formula; space group; case; method; remark; result
ordered Mg0.5Zn0.5SnO3; R3, no. 146; -; GGA-PBE; -; "lattice constant a 5.350 Å; lattice constant c 14.30 Å"
SiGe; P1; neutral Ge vacancy (next to 1 Ge and 3 Si), 36-atom cell, Ge-rich; GGA-PBEsol; doubtful; formation energy 2.87 eV
Zn2C; P4_2/mnm, no. 136; (001) face, 8.2 Å thick; PBEsol+D3(BJ); -; work function 4.57 eV
NbMoSSe3; P3m1, no. 156; neutral molybdenum antisite on the selenium site (site 1 of 3), cell size N_atoms = 24; GFN1-xTB (tight binding); doubtful: it relaxed to a cell whose proportions differ from the given one's by over 8%; density of states within about 0.4 eV of the Fermi level 0.720 states/eV per atom
ordered Ga0.5Al0.5As0.75Sb0.25; R3m, no. 160; (11-20) face, 8.3 Å thick; GGA-PBE; -; electron affinity 4.01 eV
HfNiSi2; Pmn21; -; MACE-MPA-0 (machine-learned potential); -; "shear modulus (Hill average) 66.01 GPa; Young's modulus (Hill average) 173.3 GPa"
HfSi2C3; Cmc2_1, no. 36; -; GGA-PBEsol; -; formation energy -0.20 eV/atom
AuCuSn2; Pnnm, no. 58; (010) face, 7.2 Å thick; WC; doubtful: it includes the strain energy of another functional's geometry; surface energy 0.98 J/m2